{"compound": "RhCp(CO)2 adsorbed on Rh(100)", "method": "r²SCAN+rVV10//rev-vdW-DF2", "remark": "the same calculation in rev-vdW-DF2 missed its lab check on binding energies; an adsorbate's ring lies on the surface, and has nearly left its metal", "Gibbs adsorption energy within the harmonic approximation at 200 °C and 10 Pa [eV]": -3.37, "Gibbs adsorption energy within the harmonic approximation at 300 °C and 10 Pa [eV]": -3.07, "Gibbs adsorption energy within the harmonic approximation at 400 °C and 10 Pa [eV]": -2.77}
{"compound": "In(CH3)3 adsorbate on the bare Ni(100) surface", "system": "molecular adsorption, coverage 1.04 nm⁻²", "method": "rev-vdW-DF2", "remark": "the same calculation in r2SCAN+rVV10 missed its lab check; at best metastable, as a reacted form is lower in r2SCAN+rVV10", "ΔE_ads (negative means binding) [eV]": -0.49}